crystal; space group; system; method; E(ε) − E(0) [meV per atom]; half-trace of the in-plane stress tensor (compression negative) [GPa]
SnWS3Se; P3m1; ε_biax = +2% in the (0001) plane, all other strains zero; PBE+D3(BJ); 11.02; 4.363